DFT results

a 3C-SiC crystal (F-43m) with 1.8×10²¹ arsenic atoms per cubic centimeter incorporated on 3.7% of its silicon sites (periodic dopants in the neutral charge state, lattice vectors of the r2SCAN-relaxed undoped host, spin-orbit effects omitted) was studied in HSE06 on r²SCAN geometries (remark: not checked against measurements), where its rigid-band Fermi level above the CBM of the pristine host at the same electron density equals 0.728 eV and its g(EF) of the undoped host in the rigid-band model at equal electron concentration equals 4.2e+21 per eV per cm³.
Within PBEsol, the band of the O-H stretch of OH bonded to Hf (the lower in wavenumber of 2 such; one mode per cell) at the reacting site after the step Hf-O-H* + SiCl4 → Hf-O-SiCl3* + HCl (earlier: HfCl4 binds at O-H and loses Cl as HCl, then H2O replaces the grafted group's Cl with OH, releasing HCl (three times)) on Q³ α-cristobalite SiO2(101) surface (4.9 SiOH nm⁻²) (cell area 1.6 nm²) (remark: not checked against measurements; a dipole slope is far from the other methods'; the product may have lower forms) is found to have an IIR per cell (E ⊥ surface) of 20 km/mol.
The reaction Al-O + H2O → Al-OH + H-O of one molecule with one Al-O bond in Zr2Al2O7 (amorphous) (attack at Al with 5 O nearest neighbors, breaking a typical 1.82 Å bond to O, which has 1 Al and 2 Zr neighbors and bond angles of 108° and 136° with that bond) was studied in PBE0-D3(BJ) on r²SCAN+rVV10 geometries (remark: not checked against measurements; a learned potential made the glass; other bonds change too; the search is unsure in glasses with a metal), where its relative energy ΔE of the reactant complex (free gas + empty glass = 0) equals 0.99 eV.
C at the Σ5 (310)/[001] symmetric tilt GB in body-centred cubic W (one segregated atom for every 0.79 nm² of boundary) was studied in PBEsol (remark: only its sign in r2SCAN was checked against measurements), where its Rice-Wang change in work of separation per solute atom, solute at its most stable site on either fracture surface (negative if embrittling) equals -0.35 eV.